intermetallic TaW(010) surface [Cmmm], 6.9 Å slab; PBEsol; surface energy: 3.1 J/m²
intermetallic W5Mo(010) surface [Cmmm], 9.0 Å slab; EAM (force field); surface energy: 2.5 J/m²
intermetallic MoOs(11-20) surface [P-6m2], 6.9 Å slab; PBE (remark: doubtful: it includes the strain energy of another functional's geometry); surface energy: 3.1 J/m²
antifluorite Rb2Se [Fm-3m], (111) surface, 18.4 Å film; PBEsol; surface energy: 0.2 J/m²
C38-type manganese aluminum germanide(100) surface, 5.8 Å slab; PBEsol; surface energy: 1.7 J/m²
Pb2SSe [R-3m], (11-20) surface, 6.4 Å film; LDA (remark: doubtful: it includes the strain energy of another functional's geometry); surface energy: 0.7 J/m²
ordered Sn0.5Si0.5O2(001) surface [P-421m], 11.9 Å slab; LDA; surface energy: 2.9 J/m²
TiNbCN(110) surface [P4/mmm], 8.7 Å slab; PBEsol; surface energy: 1.6 J/m²
ordered PbS0.8Se0.2(100) surface [C2/m], 6.2 Å slab; PBE; surface energy: 0.4 J/m²
La4N2Se3 [Pnnm], (100) surface, 10.8 Å film; MACE-MPA-0 (machine-learned potential); surface energy: 0.8 J/m²
HgTe [F-43m], (110) surface, 6.9 Å film; MS2 (remark: doubtful: it includes the strain energy of another functional's geometry); surface energy: 0.2 J/m²
zinc-blende titanium(IV) carbide(110) surface [F-43m], 5.0 Å slab; PET-OMAD-S (machine-learned potential); surface energy: 2.0 J/m² [experiment: TiC (Fm-3m): mean surface energy 1.19 J/m² (polycrystal)]